| Compound | Space group | Case | Method | Remark | Result |
|---|---|---|---|---|---|
| beta-N₄Si₃ | - | substitutional germanium impurity at the nitrogen site (Ge_N), 3-coordinate N site, mean N–Si bond length 1.73 Å, spin-only moments 1 μB (charge 0) and 0 μB (charge -1), charge -1 in a higher-lying local minimum | HISS | one charge is never the lowest (negative U); this method missed its lab check | transition level above valence band (0/-1) 4.80 eV; transition level below conduction band (0/-1) 1.82 eV |
| C | Fd3̄m | nitrogen–vacancy centre (Vac_C–N_C), ground-state configuration in each charge state | HSE06 | - | lowest principal value of the elastic dipole (positive if it expands the crystal) (charge -1, Fermi level at the valence band top) -4.4 eV; middle principal value of the elastic dipole (positive if it expands the crystal) (charge -1, Fermi level at the valence band top) -4.4 eV; highest principal value of the elastic dipole (positive if it expands the crystal) (charge -1, Fermi level at the valence band top) 8.2 eV |
| amorphous In-Zn-O with In:Zn = 1:5 | - | O atom (bonded to 1 In and 3 Zn; 3.28 Å from the defect) at an O vacancy (charge 0; the missing O was bonded to 3 In; nearest metals In at 1.8 Å, In at 1.9 Å, In at 2.3 Å, Zn at 3.1 Å and Zn at 3.2 Å) | r2SCAN | not checked against measurements; a learned potential made the glass; with the core hole its sign may differ | initial-state O 1s binding-energy shift (relative to its element's mean in the defect-free film) 0.23 eV; initial-state O 1s binding-energy shift (relative to the same atom without the defect) 0.02 eV |
| amorphous mixed oxide of indium, gallium and zinc in the atomic proportions 1:4:1 | - | O vacancy (charge +1; the missing O was bonded to 3 Ga; nearest metals Ga at 1.8 Å, Ga at 2.0 Å, Ga at 2.2 Å, Zn at 2.9 Å and Ga at 2.9 Å) | r2SCAN | not checked against measurements; a learned potential made the glass; it may ionize in a larger cell; this form is never the stable one in HSE06 | standard deviation of the whole ESR pattern from In, Ga and H hyperfine splittings 81.5 mT; standard deviation of the whole ESR pattern from In, Ga and H hyperfine splittings (without the nucleus that adds most) 21.5 mT; participation ratio of the spin (as a share of a cell of about 170 atoms) 0.043 |
| free pair of neutral tin atoms | - | lowest state identified, atoms colliding head-on, vs. initial relative kinetic energy | scalar-relativistic LDA | not checked against measurements | distance of closest approach (at 1 eV) 1.978 Å; distance of closest approach (at 3 eV) 1.890 Å; distance of closest approach (at 10 eV) 1.713 Å; distance of closest approach (at 30 eV) 1.492 Å; distance of closest approach (at 100 eV) 1.226 Å; distance of closest approach (at 300 eV) 0.987 Å |
| V | Im3̄m | N bound to a monovacancy, nitrogen uptake from NH₃ with H₂ evolution, at a site bordered by 5 V, counting the cost of creating the vacancy | r2SCAN | not checked against measurements; run without spin, though r2SCAN would give the crystal moments; a site further from the vacancy may bind it more | solution energy (without zero-point energy) 0.47 eV; solution energy (with zero-point energy) 0.05 eV |
| gas-phase reaction Zr(iBu)Cl3 → ZrHCl3 + Me2C=CH2 | - | - | r2SCAN-D4//PBE0-D3(BJ) | not checked against measurements; the saddle lies below the separated products | activation enthalpy at 298 K (one step) 93.7 kJ/mol |
| gaseous SnCl2(OtBu) | - | name: (tert-butoxo)dichlorotin | ωB97M-V//ωB97X-D3(BJ) | - | Sn 5s share of the orbital emptied by vertical ionization 28 %; Cl 3p share of the orbital emptied by vertical ionization 27 %; Sn 5p share of the orbital emptied by vertical ionization 22 %; O 2p share of the orbital emptied by vertical ionization 15 %; root-mean-square radius of the orbital emptied by vertical ionization 2.1 Å |
| Ta₃N₅ (tantalum nitride) | Cmcm | substitutional carbon impurity at the tantalum site (C_Ta), site 8f (6 × N, mean bond length 2.09 Å) | DD-RSH-CAM | this method missed its lab check | highest stable charge 3 e; lowest stable charge -1 e |
| oxygen vacancy (V_O) in the vicinity of the β-Ga₂O₃(2̄01)/amorphous Al₂O₃ interface | - | 1.1 Å into the amorphous Al2O3 from interface 1, total charge +2, reaction: H in the O vacancy + H on a nearby anion → the vacancy + H2 | r2SCAN + harmonic transition-state theory | one path at one site in one model; the products have a lower arrangement; only H's modes are counted; no tunnelling; not checked against measurements | kinetic isotope effect on the reverse rate, hydrogen over deuterium (at 125 °C) 1.9; kinetic isotope effect on the reverse rate, hydrogen over deuterium (at 400 °C) 1.8 |
| gaseous MoCl2⁺ | - | quartet, cation of: molybdenum dichloride | ωB97X-D3(BJ) | - | Mo-Cl distance (center to ligand) 2.158 Å; Cl-Mo-Cl angle 129 degrees |
| dried amorphous SiO₂ surface with strained, exposed Si and a free OH density of 1.4 nm⁻² | - | C atom (in C4F6; bonded to 2 C and F) of reacted hexafluorobutadiene (inserted into a surface Si-O bond), at a coverage of 0.69/nm² | r2SCAN on r2SCAN+rVV10 geometries | one small patch, and a learned potential made the glass; the surface is metastable, as it has a lower form; other products may be lower | Bader charge of C (ground state) 0.71 e; Bader charge of C (with the core hole, counting its charge) -0.50 e; adsorbate's gain of Bader electrons with the core hole (which overstates the charge transfer) 0.16 |
| gas-phase reaction AlMeCl2 → AlMeCl + Cl | - | - | r2SCAN-D4//PBE0-D3(BJ) | not checked against measurements | bond dissociation enthalpy at 298 K 488.6 kJ/mol |
| HCl adsorbed on a bare GaSb(110) slab | - | molecular adsorption, coverage 0.63 nm⁻² | r2SCAN+rVV10 | this method missed its lab check | adsorption energy (negative if bound) -0.46 eV |
| CSL Σ3 asymmetric tilt grain boundary (771)/(113), common axis [11̄0], in fcc aluminum | - | - | RPBE | the same calculation in r2SCAN missed its lab check | grain boundary energy 0.238 J/m² |
| vacant O site in amorphous InGaZnO₄ | - | - | HSE06 | a learned potential made the glass; not checked against measurements | standard deviation over samples of the long-range migration barrier from the deepest site (charge +2) 0.14 eV |
| the reaction Ta(NH3)Cl* → Ta(NH3)* + Cl* on N-terminated ε-TaN(10-11) | - | - | rev-vdW-DF2 | - | Ta-Cl distance in the transition state (breaking bond) 3.16 Å; magnitude of the transition state's imaginary frequency (rigid slab) 76 cm-1; net Bader charge on the adsorbate in the transition state 0.51 e; zero-point correction to the forward barrier -0.02 eV |
| W | Im-3m | randomly placed Al atoms on W sites, 6.0 per 100 lattice sites, atoms at rest, averaged over directions | PBEsol + Kubo-Greenwood | not checked against measurements; spin-orbit coupling, which is left out, would probably raise it | residual resistivity 54.1 μΩ cm; residual resistivity per defect concentration 9.0 μΩ cm per % of sites |
| bare (110) face of molybdenum | - | butanal adsorbed, surface cell area 1.12 nm² | transition-state theory on rev-vdW-DF2//r2SCAN+rVV10 | this method missed its lab check on desorption | Arrhenius activation energy of molecular desorption (250 °C) 2.29 eV; log10 of the rate constant of molecular desorption in s⁻¹ (150 °C) -8.6; log10 of the rate constant of molecular desorption in s⁻¹ (250 °C) -3.4; log10 of the rate constant of molecular desorption in s⁻¹ (350 °C) 0.1; log10 of the rate constant of molecular desorption in s⁻¹ (450 °C) 2.7 |
| Zr(NMe2)4 adsorbed on Ru(0001), with a full layer of H in fcc hollows | - | coverage 0.99 per nm², intact | r2SCAN+rVV10 | partly dissociated, with a bond stretched by over 18%; a bond of the surface opens | deformation energy of the surface 2.21 eV; deformation energy of the adsorbate 3.11 eV; interaction energy of the deformed adsorbate and surface -7.00 eV; nonlocal dispersion term of the adsorption energy -1.25 eV |
| rutile O₂Sn | P4₂/mnm | substitutional zinc impurity at the tin site (Zn_Sn) | HSE06 | this charge state isn't settled | distance from the Zn atom to its nearest neighbour, O (charge +2) 1.87 Å; displacement of the Zn atom from the lattice site (charge +2) 0.83 Å |
| monoclinic HfO2 | P21/c | interstitial Ru, charge +1, spin 1/2, about Ci symmetry, nucleus: Hf with 7 O at 2.07 to 2.26 Å and 1 Ru at 2.52 Å, 2.52 Å from the atom with the most spin, mean of 2 alike | PBEsol on HSE06 geometries | - | net spin on the atom (in its Voronoi cell) -0.004 electrons |
| first transition state of In-P bond breaking in the wet etching of InP by aqueous HF₂⁻ (cluster model In(OH)₂(H₂O)-PH₂) | - | 3 further explicit waters, etchant at 1 mol/L, a path on which the metal first binds the new group; at this point: In-F forms | B3LYP-D4/C-PCM | - | In-P distance (bond to the leaving group) 2.496 Å; magnitude of the imaginary frequency 89 cm-1; In-F distance (forming bond) 2.663 Å; angle between the forming bond and the bond to the leaving group 83 degrees |
| gaseous AlC8H20NO, the monomer of Al2(C6H14NO)2(Me)4 (C6H14NO has SMILES CNCC(C)(C)C[O-]) | - | from the crystal with space group P21/c, 2 formula units per primitive cell | rev-vdW-DF2 | - | dipole moment 5.05 D |